Simulation summary

| Crystal | Space group | Method | Result |
|---|---|---|---|
| rock-salt YN | Fm-3m | r²SCAN+rVV10 | net magnetic moment 0.00 μB/atom |
| Sc6RhTe2 | P-62m | r2SCAN | density 5.25 g/cm³; energy above competing phases -6 meV/atom; cohesive energy 4.66 eV/atom; states at Fermi level 0.91 per eV per atom |